First-principles data

| Formula | Symmetry | Functional | Plasma frequency [eV] | Rms Fermi velocity [×10⁵ m/s] | Resistivity times mean free path [×10⁻¹⁶ Ω m²] | Lowest plasma frequency [eV] | Highest plasma frequency [eV] | Resistivity times mean free path along best axis [×10⁻¹⁶ Ω m²] |
|---|---|---|---|---|---|---|---|---|
| NbNi2B2 | Cmc21 | r²SCAN | 3.27 | 2.82 | 13.8 | 2.48 | 4.20 | 8.74 |
| La2Pd3Si | Pmm2 | r²SCAN | 3.22 | 4.07 | 20.5 | 3.08 | 3.36 | 17.5 |
| GaNi4Ca2As3 | #115 | r²SCAN | 4.49 | 4.53 | 11.6 | 4.06 | 4.69 | 10.4 |
| Ni31Si12 | P321 | r²SCAN | 1.89 | 1.62 | 23.8 | 1.70 | 1.98 | 21.6 |
| Ta4AlC2P | P-6m2 | r²SCAN | 4.80 | 5.92 | 13.6 | 3.17 | 5.44 | 10.9 |
| Al2YbSi2O8 | #165 | r²SCAN | 0.73 | 1.55 | 370 | 0.70 | 0.74 | 349 |
| CuPdNb | #107 | r²SCAN | 5.94 | 5.10 | 7.62 | 5.12 | 6.31 | 6.86 |
| GaPtRhTi | #119 | r²SCAN | 2.60 | 4.60 | 37.8 | 1.87 | 3.65 | 21.3 |
| PtPdNb2 | #65 | r²SCAN | 6.23 | 5.91 | 8.01 | 6.08 | 6.34 | 7.95 |
| CrTiB4 | #191 | r²SCAN | 3.69 | 3.87 | 15.0 | 3.61 | 3.84 | 13.3 |
| BaZn2GeSi | I4mm | r²SCAN | 3.50 | 8.07 | 33.9 | 2.83 | 3.79 | 30.3 |
| Sc2Ni2Ag | P4/mbm | r²SCAN | 4.10 | 3.75 | 12.1 | 3.99 | 4.31 | 11.6 |
| PtTi4N2 | #63 | r²SCAN | 3.55 | 3.31 | 13.5 | 2.32 | 4.68 | 8.34 |
| Sn2RhNi | #164 | r²SCAN | 6.75 | 8.58 | 9.40 | 4.72 | 7.57 | 7.55 |
| Co2Tm3Ge4 | #12 | r²SCAN | 2.25 | 2.77 | 29.9 | 1.76 | 2.58 | 24.1 |
| Al4PdCa | #63 | r²SCAN | 5.36 | 8.40 | 15.0 | 3.91 | 6.33 | 10.9 |